Computed values

FeCo4 (I4/m) was studied in WC, where its net spin moment equals 1.94 μ_B/atom. When Fe0.2Co0.8 (alloy) is measured, the saturation moment per atom is 1.95 μB.